Computed values

| compound | symmetry | functional | result |
|---|---|---|---|
| Ba2Pd6BiP | Pmmn | DFT-r2SCAN | PDOS(EF) of barium 5d orbitals per eV per atom of Ba 0.27; PDOS(EF) of palladium 4d orbitals per eV per atom of Pd 0.34; PDOS(EF) of bismuth 6s orbitals per eV per atom of Bi 0.018; PDOS(EF) of bismuth 6p orbitals per eV per atom of Bi 0.42; PDOS(EF) of phosphorus 3p orbitals per eV per atom of P 0.73 |
| TiV2PdN | P4/mmm | DFT-r2SCAN | PDOS(EF) of titanium 3d orbitals per eV per atom of Ti 0.34; PDOS(EF) of vanadium 3d orbitals per eV per atom of V 0.58; PDOS(EF) of palladium 4d orbitals per eV per atom of Pd 0.16; PDOS(EF) of nitrogen 2p orbitals per eV per atom of N 0.020 |
| CaIn6Sn5 | Immm | DFT-r2SCAN | PDOS(EF) of calcium 3d orbitals per eV per atom of Ca 0.35; PDOS(EF) of indium 5s orbitals per eV per atom of In 0.12; PDOS(EF) of indium 5p orbitals per eV per atom of In 0.31; PDOS(EF) of tin 5s orbitals per eV per atom of Sn 0.094; PDOS(EF) of tin 5p orbitals per eV per atom of Sn 0.39 |
| ZrAuAl | P-6m2 | DFT-r2SCAN | PDOS(EF) of zirconium 4d orbitals per eV per atom of Zr 1.04; PDOS(EF) of gold 5d orbitals per eV per atom of Au 0.10; PDOS(EF) of aluminum 3p orbitals per eV per atom of Al 0.21 |
| Rb2Np2S5 | Cmce | r2SCAN+rVV10 | PDOS(EF) of neptunium 6d orbitals per eV per atom of Np 0.009; PDOS(EF) of neptunium 5f orbitals per eV per atom of Np 0.071; PDOS(EF) of sulfur 3p orbitals per eV per atom of S 0.030 |
| NbPtSe4 | Cm | r2SCAN+rVV10 | PDOS(EF) of platinum 5d orbitals per eV per atom of Pt 0.83; PDOS(EF) of niobium 4d orbitals per eV per atom of Nb 0.96; PDOS(EF) of selenium 4p orbitals per eV per atom of Se 0.45 |
| Sc2MgRh3 | P-3m1 | DFT-r2SCAN | PDOS(EF) of scandium 3d orbitals per eV per atom of Sc 0.26; PDOS(EF) of rhodium 4d orbitals per eV per atom of Rh 0.13 |
| Y8SiTe4Se3 | R-3m | r2SCAN+rVV10 | PDOS(EF) of yttrium 4d orbitals per eV per atom of Y 0.66; PDOS(EF) of silicon 3p orbitals per eV per atom of Si 0.082; PDOS(EF) of tellurium 5s orbitals per eV per atom of Te 0.005; PDOS(EF) of tellurium 5p orbitals per eV per atom of Te 0.084; PDOS(EF) of selenium 4p orbitals per eV per atom of Se 0.049 |
| Ti4CoSb2 | I4/mcm | DFT-r2SCAN | PDOS(EF) of titanium 3d orbitals per eV per atom of Ti 0.61; PDOS(EF) of cobalt 3d orbitals per eV per atom of Co 0.43; PDOS(EF) of antimony 5s orbitals per eV per atom of Sb 0.004; PDOS(EF) of antimony 5p orbitals per eV per atom of Sb 0.066 |
| La2Pd4Pt2Si | I4/mmm | DFT-r2SCAN | PDOS(EF) of lanthanum 5d orbitals per eV per atom of La 0.24; PDOS(EF) of lanthanum 4f orbitals per eV per atom of La 0.048; PDOS(EF) of palladium 4d orbitals per eV per atom of Pd 0.22; PDOS(EF) of platinum 5d orbitals per eV per atom of Pt 0.27; PDOS(EF) of silicon 3p orbitals per eV per atom of Si 0.55 |
| SrZn | Pm-3m | DFT-r2SCAN | PDOS(EF) of strontium 4d orbitals per eV per atom of Sr 0.77; PDOS(EF) of zinc 3d orbitals per eV per atom of Zn 0.005 |
| BiNiTe | P3m1 | r2SCAN+rVV10 | PDOS(EF) of bismuth 6s orbitals per eV per atom of Bi 0.020; PDOS(EF) of bismuth 6p orbitals per eV per atom of Bi 0.34; PDOS(EF) of nickel 3d orbitals per eV per atom of Ni 0.28; PDOS(EF) of tellurium 5s orbitals per eV per atom of Te 0.018; PDOS(EF) of tellurium 5p orbitals per eV per atom of Te 0.43 |
| La3PdSi3 | Imm2 | DFT-r2SCAN | PDOS(EF) of lanthanum 5d orbitals per eV per atom of La 0.73; PDOS(EF) of lanthanum 4f orbitals per eV per atom of La 0.069; PDOS(EF) of palladium 4d orbitals per eV per atom of Pd 0.11; PDOS(EF) of silicon 3p orbitals per eV per atom of Si 0.22 |
| HfNbFe2 | P4/mmm | DFT-r2SCAN | PDOS(EF) of hafnium 5d orbitals per eV per atom of Hf 0.47; PDOS(EF) of niobium 4d orbitals per eV per atom of Nb 0.80; PDOS(EF) of iron 3d orbitals per eV per atom of Fe 0.53 |
| NbVMo14 | Cmmm | DFT-r2SCAN | PDOS(EF) of niobium 4d orbitals per eV per atom of Nb 0.30; PDOS(EF) of vanadium 3d orbitals per eV per atom of V 0.57; PDOS(EF) of molybdenum 4d orbitals per eV per atom of Mo 0.42 |
| TaCu5Zn4 | P4/mmm | DFT-r2SCAN | PDOS(EF) of tantalum 5d orbitals per eV per atom of Ta 1.17; PDOS(EF) of copper 3d orbitals per eV per atom of Cu 0.10; PDOS(EF) of zinc 3d orbitals per eV per atom of Zn 0.007 |
| Ba3Pt2 | R-3c | DFT-r2SCAN | PDOS(EF) of barium 5d orbitals per eV per atom of Ba 0.50; PDOS(EF) of platinum 5d orbitals per eV per atom of Pt 0.056 |
| Nb8Zn | I4/mmm | DFT-r2SCAN | PDOS(EF) of niobium 4d orbitals per eV per atom of Nb 0.90; PDOS(EF) of zinc 3d orbitals per eV per atom of Zn 0.026 |
| Y2Ga4Al3 | Cmce | DFT-r2SCAN | PDOS(EF) of yttrium 4d orbitals per eV per atom of Y 0.44; PDOS(EF) of gallium 4s orbitals per eV per atom of Ga 0.061; PDOS(EF) of gallium 4p orbitals per eV per atom of Ga 0.27; PDOS(EF) of aluminum 3p orbitals per eV per atom of Al 0.13 |
| SrNiAsH | P4/nmm | DFT-r2SCAN | PDOS(EF) of strontium 4d orbitals per eV per atom of Sr 0.24; PDOS(EF) of nickel 3d orbitals per eV per atom of Ni 0.78; PDOS(EF) of arsenic 4s orbitals per eV per atom of As 0.015; PDOS(EF) of arsenic 4p orbitals per eV per atom of As 0.55; PDOS(EF) of hydrogen 1s orbitals per eV per atom of H 0.017 |
| Ta2PdPt | Cmmm | DFT-r2SCAN | PDOS(EF) of tantalum 5d orbitals per eV per atom of Ta 0.82; PDOS(EF) of palladium 4d orbitals per eV per atom of Pd 0.36; PDOS(EF) of platinum 5d orbitals per eV per atom of Pt 0.29 |
| AgZnIn2 | R-3m | DFT-r2SCAN | PDOS(EF) of silver 4d orbitals per eV per atom of Ag 0.047; PDOS(EF) of zinc 3d orbitals per eV per atom of Zn 0.006; PDOS(EF) of indium 5s orbitals per eV per atom of In 0.097; PDOS(EF) of indium 5p orbitals per eV per atom of In 0.35 |
| ZrRh4Sn6 | I-42m | DFT-r2SCAN | PDOS(EF) of zirconium 4d orbitals per eV per atom of Zr 0.88; PDOS(EF) of rhodium 4d orbitals per eV per atom of Rh 0.44; PDOS(EF) of tin 5s orbitals per eV per atom of Sn 0.032; PDOS(EF) of tin 5p orbitals per eV per atom of Sn 0.24 |
| EuMn2Sb2 | P-3m1 | r2SCAN+rVV10 | PDOS(EF) of europium 5d orbitals per eV per atom of Eu 0.12; PDOS(EF) of europium 4f orbitals per eV per atom of Eu 0.21; PDOS(EF) of manganese 3d orbitals per eV per atom of Mn 0.082; PDOS(EF) of antimony 5s orbitals per eV per atom of Sb 0.001; PDOS(EF) of antimony 5p orbitals per eV per atom of Sb 0.029 |